Computed values

At the r2SCAN+U level, ScV2O6 (P1, triclinic) shows a modulus of elasticity in shear of 74 GPa and a tensile modulus of 189 GPa.

At the r2SCAN meta-GGA level, CdAl5O8 (F-43m, cubic) shows a magnetization M of 0.00 Bohr magnetons per atom.

At the r2SCAN+rVV10 level, TiTa6Mo5 (P4/mmm, tetragonal) shows an intermediate-to-maximum principal plasma frequency ratio of 1, a flat-surface absorptance averaged over the solar spectrum of 35 %, a T_vis (daylight, 10 nm thick film) of 20 %, a plasmonic quality factor −ε_1/ε_2 at 633 nm of 0.00, a R at 633 nm of 55 % and a reflectance difference between polarizations at 633 nm of 0 points.

According to r2SCAN meta-GGA, the Fe3Co(310) surface (P4/mmm, tetragonal) has a surface formation energy of 2.78 J m-2.

At the r2SCAN+rVV10 level, K2AgRhBr6 (P-3m1, trigonal) shows a magnetization M of 0.00 Bohr magnetons per atom.

According to r2SCAN+rVV10, RhSbSe (P213) has a cell volume per atom of 19.9 Å³ per atom.

At the r2SCANh level, BaGa2SiSe6 (P1, triclinic) (remark: without LO-TO splitting) shows a highest optical phonon frequency at Γ of 443 cm⁻¹.

At the r2SCAN meta-GGA level, the CaMg2NiGe3(001) surface (C2/m, monoclinic) (spin-paired calculation) shows a surface formation energy of 0.67 J m-2.